First-principles data

When KRhCdH6 (space group P312) is calculated with r2SCAN meta-GGA, the number of electrons in occupied 3p states per K atom is 6.0, the centroid of the occupied K 3p PDOS (E_VBM = 0) is -13.05 eV, the number of electrons in occupied 4d states per Rh atom is 8.4, the centroid of the occupied Rh 4d PDOS (E_VBM = 0) is -1.64 eV, the number of electrons in occupied 4d states per Cd atom is 10 and the centroid of the occupied Cd 4d PDOS (E_VBM = 0) is -7.35 eV.
We ran r2SCAN meta-GGA on CaY3 (space group P-6m2) and found that its ε″ (interband, 3 eV) is 7.7 and its ε″ (interband, 5 eV) is 3.2.
When Y2Pt8As (space group Amm2) is calculated with r2SCAN meta-GGA, the ħω_p is 3.39 eV, the rms band velocity at the Fermi level is 4.45 ×10⁵ m/s, the product of electrical resistivity ρ and carrier mean free path λ is 20.5 ×10⁻¹⁶ Ω m², the lowest Drude plasma frequency is 2.88 eV, the highest plasma frequency ω_p in any direction is 3.69 eV and the best-axis ρλ is 16.9 ×10⁻¹⁶ Ω m².
We ran r2SCAN meta-GGA on In5GaSn (space group Imma) and found that its Re(ε) at 633 nm is -41 and its imaginary part of the relative permittivity at 633 nm is 18.
We ran r2SCAN+rVV10 on K8Au2O3 (space group C2/m) and found that its ΔH_f is -0.84 eV per atom.
When RhCu2Zn4 (space group Cmmm) is calculated with r2SCAN meta-GGA, the unscreened plasma energy of the conduction electrons is 5.53 eV, the smallest principal value of unscreened ħω_p is 5.16 eV, the lowest plasmon excitation energy is 13.72 eV, the quasi-static Q_LSPR (−ε_1/ε_2) at 633 nm is 0.82, the total solar absorptance of an opaque surface is 29 % and the visible light transmittance of a 10 nm film is 28 %.
We ran r2SCAN meta-GGA on the 237Np Mössbauer spectrum of Np2N (space group P-3m1) and found that its isomer shift at Np nuclei (NpAl2 standard) is 4 mm/s.
When MgZr3Al (space group Cmcm) is calculated with r2SCAN meta-GGA, the stiffness coefficient c44 is 5.2 GPa, the stiffness coefficient c55 is 63.5 GPa and the stiffness coefficient c66 is 58.8 GPa.